Computed values

Q: What does DFT-LDA give for Co at the Pt position (CoPt) in 1T-platinum(IV) sulfide (P-3m1, No. 164) (x_Co = 11.1%) (remark: doubtful: it relaxed to a cell whose proportions differ from the given one's by over 8%)?
A: The theoretical HOMO-LUMO gap is 0.000 eV.

Task: estimate the HSEsol result for Nb3Ga2C (P4132).
Answer: theoretical HOMO-LUMO gap 0.000 eV

Q: What does DD-r2SCANH give for the neutral Tl vacancy (VTl) in FrTl2F7 (Cmmm, No. 65) (30-atom simulation cell)?
A: The theoretical HOMO-LUMO gap is 4.558 eV, the net μ_spin per cell is 3 μB and the maximum spin magnetic moment on a single atom is 0.834 μB.

Q: What does SCAN give for InGa5AsSb5 (P3m1, No. 156)?
A: The theoretical HOMO-LUMO gap is 0.000 eV.

Q: What does HISS give for Ru substituting for Sn in rock-salt SnSe (Fm-3m) (1 in 16)?
A: The theoretical HOMO-LUMO gap is 0.178 eV.

Task: estimate the r2SCAN meta-GGA result for N at the O position (NO) (2-fold site) in manganese selenate (MnSeO4) (Pnma, No. 62) (x_N = 6.25%) (remark: not the ground state).
Answer: theoretical HOMO-LUMO gap 0.385 eV

Q: What does WC give for Cu2Ti3O8 (C2/m) (remark: not the ground state)?
A: The theoretical HOMO-LUMO gap is 0.000 eV.

Q: What does mTASK give for Re substituting for Zn (site 2 of 2) in Zn3V2O8 (Cmce) (1 in 6)?
A: The theoretical HOMO-LUMO gap is 0.000 eV.

Q: What does WC give for Pt at the Si position (PtSi) in C40 molybdenum disilicide (sublattice concentration 1/18)?
A: The theoretical HOMO-LUMO gap is 0.000 eV.

Task: estimate the PBEsol+D3 result for In at the Si position (InSi) in silicon ditelluride (SiTe2) (C2/c, No. 15) (sublattice concentration 1/12).
Answer: theoretical HOMO-LUMO gap 0.000 eV

Q: What does HSE06 hybrid DFT give for the neutral In vacancy (VIn) (site 5 of 5) in In5AlPSb5 (P1, No. 1) (36-atom simulation cell)?
A: The theoretical HOMO-LUMO gap is 0.000 eV.

Q: What does HSE06 hybrid DFT give for the neutral Te vacancy (VTe) (site 2 of 4) in Pb2SnSeTe2 (P1, No. 1) (24-atom simulation cell)?
A: The theoretical HOMO-LUMO gap is 0.101 eV.

Task: estimate the r2SCAN meta-GGA result for Sb at the Ge position (SbGe) (site 2 of 5) in ordered Sn0.3125Ge0.3125Si0.375 (Cm, No. 8) (x_Sb = 20%).
Answer: theoretical HOMO-LUMO gap 0.000 eV

Task: estimate the DFT-LDA result for the neutral Cu vacancy (VCu) in CuSbSe (Pnma, No. 62) (24-atom simulation cell).
Answer: theoretical HOMO-LUMO gap 0.000 eV

Task: estimate the HSE06 hybrid DFT result for C at the N position (CN) (next to 1 In, 3 Sc and 2 Y) in ordered YSc1.5In1.5N4 (Cmm2, No. 35) (sublattice concentration 1/16).
Answer: theoretical HOMO-LUMO gap 1.155 eV, net μ_spin per cell 1 μB and maximum spin magnetic moment on a single atom 0.582 μB

Task: estimate the DFT-LDA result for Ir at the Sr position (IrSr) (6-fold site) in tristrontium silicate (Sr3SiO5) (P4/ncc, No. 130) (sublattice concentration 1/12).
Answer: theoretical HOMO-LUMO gap 0.000 eV

Task: estimate the GAM result for Nb at the Ge position (NbGe) in alpha-germanium monoselenide (x_Nb = 25%) (remark: doubtful: a missing or small moment may come from starting with too little spin, or none).
Answer: theoretical HOMO-LUMO gap 0.000 eV

Task: estimate the RS-DDH result for Cu at the Zn position (CuZn) in ordered Mg0.5Zn0.5O (P4/nmm, No. 129) (sublattice concentration 1/8).
Answer: theoretical HOMO-LUMO gap 4.121 eV, net μ_spin per cell 1 μB and maximum spin magnetic moment on a single atom 0.760 μB

Q: What does HSE06 hybrid DFT give for C at the N position (CN) in ordered Sr2NBr0.5I0.5 (R-3m, No. 166) (sublattice concentration 1/8)?
A: The theoretical HOMO-LUMO gap is 1.417 eV and the net μ_spin per cell is 1 μB.

Task: estimate the DFT (PBEsol) result for Sn substituting for In (site 2 of 2) in In2Al5As5Sb2 (Cm) (1 in 6).
Answer: theoretical HOMO-LUMO gap 0.000 eV

Q: What does r2SCAN50 give for Ba substituting for W (5-fold site) in La2W2O9 (P-1) (1 in 4)?
A: The theoretical HOMO-LUMO gap is 6.596 eV, the net μ_spin per cell is 4 μB and the maximum spin magnetic moment on a single atom is 0.760 μB.

Q: What does DSH give for As at the Te position (AsTe) in ordered WSe1.5Te0.5 (P2/m, No. 10) (sublattice concentration 1/4)?
A: The theoretical HOMO-LUMO gap is 0.000 eV.

Task: estimate the HSE06 hybrid DFT result for Si at the N position (SiN) (site 1 of 7) in Ga6AlN7 (R3m, No. 160) (x_Si = 14.3%).
Answer: theoretical HOMO-LUMO gap 0.000 eV

Q: What does HSEsol give for N substituting for S in MoSTe (P63mc) (1 in 8)?
A: The theoretical HOMO-LUMO gap is 0.000 eV.

Task: estimate the HSE06 hybrid DFT result for the neutral Rb self-interstitial (Rb_i) in Rb2Te5 (C2/m, No. 12) (28-atom simulation cell).
Answer: theoretical HOMO-LUMO gap 0.000 eV

Task: estimate the rVV10 result for the neutral Se vacancy (VSe) (site 6 of 6) in BiSb5Se6Te3 (P1, No. 1) (30-atom simulation cell).
Answer: theoretical HOMO-LUMO gap 0.179 eV

Q: What does HSE06 hybrid DFT give for the neutral O vacancy (VO) in yttrium monoxide (YO) (R-3m, No. 166) (28-atom simulation cell)?
A: The theoretical HOMO-LUMO gap is 0.027 eV.

Task: estimate the HSE06 hybrid DFT result for Bi at the Te position (BiTe) (site 1 of 2) in ordered HgS0.4Te0.6 (F222, No. 22) (sublattice concentration 1/9).
Answer: theoretical HOMO-LUMO gap 0.000 eV

Q: What does DFT-LDA give for the neutral Ga vacancy (VGa) (next to 4 N) in InGa2N2As (P3m1, No. 156) (48-atom simulation cell)?
A: The theoretical HOMO-LUMO gap is 0.000 eV.

Task: estimate the DD-RSH-CAM result for a neutral Se vacancy (site 2 of 5) in Cd3Zn3SSe5 (P3m1) (36-atom cell).
Answer: theoretical HOMO-LUMO gap 1.861 eV

Task: estimate the HISS result for Ti at the vanadium position (Ti_V) (site 1 of 2) in MgV2ZrO6 (R3, No. 146) (sublattice concentration 1/8).
Answer: theoretical HOMO-LUMO gap 2.500 eV, net μ_spin per cell 15 μB and maximum spin magnetic moment on a single atom 2.345 μB

Task: estimate the SCAN+rVV10 result for Ga at the Ni position (GaNi) in NiTl2OsO6 (Fm-3m, No. 225) (sublattice concentration 1/4) (remark: not the ground state; doubtful: the moment doesn't fit the electron count, so bands are partly filled on this k-mesh).
Answer: theoretical HOMO-LUMO gap 0.000 eV